When VMo2Co9 (P-3m1) is calculated with PBEsol+SOC (remark: doubtful: it includes the strain energy of another functional's geometry), the mixing energy relative to VCo3 and MoCo3 in the Pm-3m structure is -1.310 meV per atom.